{"formula": "Pd2 Y3 Zn1", "sg": "No. 123", "xc": "PBEsol", "bulk resistivity × MFP, basal plane [10⁻¹⁶ Ω m²]": 10.45, "(ρλ)_c [10⁻¹⁶ Ω m²]": 22.74, "ν_H": 0.321, "longitudinal acoustic velocity (polycrystalline average) [km/s]": 4.334, "aggregate shear-wave velocity V_S [km/s]": 2.228, "Debye temperature from elastic wave velocities [K]": 268.9}
{"formula": "N1 Sn1 Sr1", "sg": "No. 129", "xc": "PBEsol", "bulk resistivity × MFP, basal plane [10⁻¹⁶ Ω m²]": 15.01, "(ρλ)_c [10⁻¹⁶ Ω m²]": 95.82, "ν_H": 0.244, "longitudinal acoustic velocity (polycrystalline average) [km/s]": 4.563, "aggregate shear-wave velocity V_S [km/s]": 2.653, "Debye temperature from elastic wave velocities [K]": 319.6}
{"formula": "Al2 Pt1 Rh1", "sg": "No. 119", "case": "on the lattice of PtNiAl2", "xc": "r2SCAN+rVV10", "bulk resistivity × MFP, basal plane [10⁻¹⁶ Ω m²]": 9.365, "(ρλ)_c [10⁻¹⁶ Ω m²]": 10.33}
{"formula": "C1 O1 Zr2", "sg": "No. 166", "case": "+1% uniaxial strain along [0001]", "xc": "r2SCAN+SOC", "bulk resistivity × MFP, basal plane [10⁻¹⁶ Ω m²]": 9.687, "(ρλ)_c [10⁻¹⁶ Ω m²]": 30.00, "energy difference ΔE with respect to the unstrained lattice [meV atom⁻¹]": 1.022, "longitudinal stress in uniaxial tension (+) or compression (−) [GPa]": 2.591}
{"formula": "Nb1 V3", "sg": "No. 123", "xc": "PBEsol", "bulk resistivity × MFP, basal plane [10⁻¹⁶ Ω m²]": 3.967, "(ρλ)_c [10⁻¹⁶ Ω m²]": 3.663}
{"formula": "Ba1 Cu2 La1 Zn2", "sg": "No. 164", "xc": "PBEsol", "bulk resistivity × MFP, basal plane [10⁻¹⁶ Ω m²]": 11.97, "(ρλ)_c [10⁻¹⁶ Ω m²]": 24.53, "ν_H": 0.380, "longitudinal acoustic velocity (polycrystalline average) [km/s]": 3.204, "aggregate shear-wave velocity V_S [km/s]": 1.410, "Debye temperature from elastic wave velocities [K]": 166.9}
{"formula": "Ir2 Ru1", "sg": "No. 139", "xc": "r2SCAN", "bulk resistivity × MFP, basal plane [10⁻¹⁶ Ω m²]": 4.146, "(ρλ)_c [10⁻¹⁶ Ω m²]": 5.869}
{"formula": "Zr2ZnN", "sg": "R-3m", "xc": "r2SCAN", "bulk resistivity × MFP, basal plane [10⁻¹⁶ Ω m²]": 13.83, "(ρλ)_c [10⁻¹⁶ Ω m²]": 21.12}
{"formula": "Li1 Mg1 Y2", "sg": "No. 99", "xc": "r2SCAN", "bulk resistivity × MFP, basal plane [10⁻¹⁶ Ω m²]": 13.29, "(ρλ)_c [10⁻¹⁶ Ω m²]": 20.03}
{"formula": "In1 Pt2 Ti1", "sg": "No. 123", "case": "on the lattice of ScPt2In", "xc": "PBEsol", "bulk resistivity × MFP, basal plane [10⁻¹⁶ Ω m²]": 13.28, "(ρλ)_c [10⁻¹⁶ Ω m²]": 14.49}
{"formula": "C2 Zr3", "sg": "No. 164", "xc": "PBEsol", "bulk resistivity × MFP, basal plane [10⁻¹⁶ Ω m²]": 13.91, "(ρλ)_c [10⁻¹⁶ Ω m²]": 35.31, "ν_H": 0.312, "longitudinal acoustic velocity (polycrystalline average) [km/s]": 6.034, "aggregate shear-wave velocity V_S [km/s]": 3.154, "Debye temperature from elastic wave velocities [K]": 423.3}
{"formula": "Ca1 Lu1 Zn1", "sg": "No. 107", "xc": "r2SCAN", "bulk resistivity × MFP, basal plane [10⁻¹⁶ Ω m²]": 19.11, "(ρλ)_c [10⁻¹⁶ Ω m²]": 16.46}